Compound, Symmetry, Functional, Remark, Result
MoNdBO6, P21, r²SCAN+rVV10, 4f moments left out, magnetic moment per atom 0.00 μB/atom
ordered Na0.4Li0.6TaS2, R3m, DFT (r2SCAN), -, E_f -1.41 eV atom⁻¹